DFT results

TiBa₂SeS₃ (Immm) by HSE06 → theoretical smallest direct band-gap energy Eg,dir 0.66 eV, theoretical band-gap energy (incl. SOC) 0.40 eV, theoretical smallest same-k valence-to-conduction gap with SOC 0.61 eV
Tb₃NTe₃ (P2₁/c) by HSE06 (remark: 4f levels left out) → theoretical smallest direct band-gap energy Eg,dir 1.73 eV, theoretical band-gap energy (incl. SOC) 1.55 eV, theoretical smallest same-k valence-to-conduction gap with SOC 1.56 eV
Zr2At3Cl3 (Amm2) by HSE06 → theoretical smallest direct band-gap energy Eg,dir 0.79 eV, theoretical band-gap energy (incl. SOC) 0.70 eV, theoretical smallest same-k valence-to-conduction gap with SOC 0.76 eV
BaIn2ThCl8 (Pmmm) by HSE06 → theoretical smallest direct band-gap energy Eg,dir 3.57 eV, theoretical band-gap energy (incl. SOC) 3.56 eV, theoretical smallest same-k valence-to-conduction gap with SOC 3.56 eV
C13H16FN5O2S2 (P-1) by HSE06 → theoretical smallest direct band-gap energy Eg,dir 4.15 eV, theoretical band-gap energy (incl. SOC) 4.15 eV
CeAcN2I (P21/m) by HSE06 → theoretical smallest direct band-gap energy Eg,dir 2.76 eV, theoretical band-gap energy (incl. SOC) 2.57 eV, theoretical smallest same-k valence-to-conduction gap with SOC 2.70 eV
V₄Ti₂C₃S₃ (C2/c) by HSE06 → theoretical smallest direct band-gap energy Eg,dir 0.47 eV
magnesium orthostannate (P4₁22) by GW (G0W0 from r2SCAN) → theoretical smallest direct band-gap energy Eg,dir 5.89 eV, Z_VBM 0.79, renormalisation factor Z at the conduction-band minimum 0.85, theoretical band-gap energy (incl. SOC) 5.79 eV, theoretical smallest same-k valence-to-conduction gap with SOC 5.89 eV